Computed values

Formula & Space group & Functional & Density ρ [g/cm³] & Mean NN distance [angstrom] & Unit-cell edge length a [angstrom] & Lattice parameter b [angstrom] & Unit-cell parameter c [angstrom] & Average nearest-neighbor distance around Ti (CN = 6) [angstrom] \\
\hline
ordered Hf0.5Ti0.5S2 & Imma, No. 74 & r2SCAN meta-GGA & 4.596 & 2.460 & 6.998 & 7.272 & 10.07 & 2.446 \\